DFT results

PBEsol gives RhCo6 (space group C2/m, #12) (+0.5% equibiaxial strain in (001)) a magnetic moment of 1.49 μB/atom.

SevenNet-0 (machine-learned potential) gives LuSiO (space group R-3m) a shear modulus (Hill average) of 49.13 GPa, a Young's modulus (Hill average) of 131.2 GPa, an elastic constant C11 of 184.0 GPa, an elastic constant C12 of 104.5 GPa, an elastic constant C13 of 102.5 GPa and an elastic constant C33 of 212.4 GPa.